Calculated properties

formula	symmetry	system	theory	remark	result
ordered Si0.5Ge0.5	Pmma	-	r²SCAN	-	density 3.920 g/cm³; mean distance to the nearest neighbour 2.385 Å; lattice constant a 3.922 Å; lattice constant b 3.927 Å; lattice constant c 5.541 Å; shortest distance from Si to another atom 2.368 Å
SrCaPtZn intermetallic	F-43m	-	r²SCAN	-	resistivity at 300 K 20.0 μΩ cm
AgZn2AlSe2S2	Fmm2	-	PBEsol	-	mean electron effective mass 0.15 electron masses
ordered In0.5Ga0.5As0.25Sb0.5P0.25	Pm	-	LDA	doubtful: it includes the strain energy of another functional's geometry	energy of mixing from In2Ga2AsSb3 and In2Ga2AsP3 in the Pm structure 31.46 meV/atom
ordered Mg0.5Zn0.5Se0.5Te0.5	Cc	-	r²SCAN	-	calculated band gap 2.37 eV
HfTiPd intermetallic	P4/nmm	-	r2SCAN+SOC	-	volume 17.6 Å³ per atom
TiNb2Si2C5	P3m1	-	RPA@r2SCAN	-	formation energy -0.04 eV per atom
SnSi2	I-4m2	+2% biaxial strain in the (001) plane, other dimensions held	LDA	-	energy relative to the unstrained cell 9.704 meV/atom; mean in-plane stress, positive in tension 3.067 GPa
TiTaNbIr intermetallic	F-43m	(001) plane strained biaxially by -0.5%	HSE06	without LO-TO splitting	highest zone-center phonon frequency 261 cm⁻¹
TiIrNiZn intermetallic	I-4m2	-	PBEsol	-	resistivity at 300 K 12.0 μΩ cm
In3Al2As2Sb3	Imm2	-	r²SCAN	-	volume 30.1 Å³ per atom
K4Pd2SO5	Cm	-	HSE06	-	mean distance from O to its 2 nearest neighbours 2.102 Å; mean distance from S to its 2 nearest neighbours 2.321 Å